Computed values

DFT (r2SCAN) predicts that rhombohedral Ba₂CuO₂F (R3̄m) has a minimum optical phonon frequency ω_min at the Γ point (imaginary modes negative) of 49.06 cm-1, a lattice thermal conductivity at room temperature, averaged over x, y and z of 1.254 W/mK, a κL (⊥ c, 300 K) of 1.127 W/mK, a lattice thermal conductivity in the c direction at room temperature of 1.507 W/mK and a directionally averaged lattice thermal conductivity at room temperature without isotope scattering of 1.255 W/mK.